First-principles data

orthorhombic MgFe<sub>2</sub>O(AsO<sub>4</sub>)<sub>2</sub> in Pnma, orthorhombic, neutral O vacancy (V<sub>O</sub>); r²SCAN+U; change of the net moment by a vacancy 0.00 μB
rhombohedral Pb<sub>3</sub>Te<sub>2</sub>Br<sub>2</sub> in R-3m, rhombohedral; r²SCAN+rVV10; formation energy -0.70 eV/atom